Formula & Space group & System & Theory & Remark & Result \\
\hline
AlAuGeSe₄ & #82 & - & LDA & - & V/N 23.8 Å3/atom \\
MgAl2HfO6 & R3 & - & HSE06 & - & me* 0.68 m0 \\
Ba2SrMnO6 & Fm-3m & - & HSE06 & - & computed VBM–CBM gap 0.00 eV \\
Na2PdNiH6 & P-3m1 & - & PBEsol & - & V/N 10.5 Å3/atom \\
V6MnCo & Cmmm & at 7.5 GPa & MACE-MPA-0 (machine-learned potential) & - & V/N 12.2 Å3/atom \\
MoIrO₅ & #51 & - & rVV10 & - & N(E) within ~0.4 eV of EF 0.386 states/eV per atom \\
Sn₂PbCo₃Ca₃ & #44 & - & PBE & - & formation energy from the elements -0.19 eV/atom \\
Rh₅Ge & #12 & biaxially strained by -3% in the (001) plane & MACE-MPA-0 (machine-learned potential) & - & V/N 13.6 Å3/atom \\
PtCa₂O₄ & #65 & - & HSE06 & - & computed VBM–CBM gap 3.07 eV \\
SnHfCa₃O₇ & #107 & - & WC & - & harmonic mean of the directional hole effective masses 1.262 m0 \\
Ti₂Ta & #227 & - & MACE-MPA-0 (machine-learned potential) & - & V/N 17.1 Å3/atom \\
C₅H₃Cl₂N & #42 & - & PET-MAD-S 1.6+D3(BJ) (machine-learned potential) & - & V/N 13.8 Å3/atom \\
InNbZrC & #164 & - & MACE-MPA-0 (machine-learned potential) & - & elastic modulus C44 77.25 GPa; ν_VRH 0.273; isotropic aggregate VP 5.780 km/s; polycrystalline shear wave velocity 3.231 km/s; Debye temperature from elastic wave velocities 414.0 K \\
InLaSe₂ & #6 & - & HSE06 & doubtful: it includes the strain energy of another functional's geometry & formation energy from the elements -1.54 eV/atom \\
KSbF₆ & #225 & +1.5% uniaxial deformation along [001] & LDA & - & V/N 21.4 Å3/atom \\
B2 TiCu & - & - & PBEsol & - & compression modulus 142 GPa \\
Bi₂SnCaO₈ & #65 & - & PBEsol & - & V/N 13.7 Å3/atom \\
RbTlZn2Sb2 & P-3m1 & - & PBEsol & - & elastic modulus C33 30.30 GPa; elastic modulus C44 13.71 GPa; ν_VRH 0.261; isotropic aggregate VP 2.979 km/s; polycrystalline shear wave velocity 1.694 km/s; Debye temperature from elastic wave velocities 179.9 K \\
AlGaNb₆ & #187 & - & v2-sregTM & - & computed VBM–CBM gap 0.00 eV \\
Ca₂BaNP & #123 & - & HSE06 & - & computed VBM–CBM gap 0.49 eV \\
In₂SbAl₂P₅ & #119 & - & PBEsol & without LO-TO splitting & top zone-centre optical mode 413 cm⁻¹ \\
VZr4S6Se4 & P3m1 & - & rVV10 & - & V/N 23.3 Å3/atom \\
KAlSiO4 & I-4 & -0.5% biaxial strain in the (001) plane & mBEEF & - & harmonic mean of the directional hole effective masses 2.510 m0; median photon energy of the optical transitions 13.95 eV \\
Al₃Ga₅As₈ & #160 & -1% uniaxial deformation along [112̄0] & r²SCAN & - & V/N 22.7 Å3/atom \\